Calculated properties

[optB88-vdW] Cs2PoAt6 (space group No. 225), (111) surface plane, film thickness 13.8 Å: electron affinity χ = 4.43 eV
[r2SCAN] BaSrMgPd (space group No. 160): a = 4.621 Å, unit cell dimension c = 25.12 Å